Calculated properties

With r²SCAN, we obtain for a neutral O interstitial defect in Na3As-type Na<sub>3</sub>Sb (sodium-rich, 24 atoms/cell) a formation energy of -2.21 eV.